1. ordered Cd$_{0.75}$Hg$_{0.25}$F$_{2}$ in Pm, no. 6: PBEsol+D3(BJ) mixing enthalpy with respect to Pnma HgF$_{2}$ and Pnma CdF$_{2}$ 0.907 meV atom⁻¹
2. CdHg3F8 in Pm: HSE06 (remark: doubtful: it includes the strain energy of another functional's geometry) mixing enthalpy with respect to Pnma HgF$_{2}$ and Pnma CdF$_{2}$ 0.971 meV atom⁻¹